Computed values

Q: What does optB88-vdW//rev-vdW-DF2 give for CH3CN/Mo(110) (remark: the same calculation in rev-vdW-DF2 missed its lab check on binding energies)?
A: The harmonic free energy of adsorption at 10 Pa (200 °C) is -1.83 eV, the harmonic free energy of adsorption at 10 Pa (300 °C) is -1.56 eV and the harmonic free energy of adsorption at 10 Pa (400 °C) is -1.30 eV.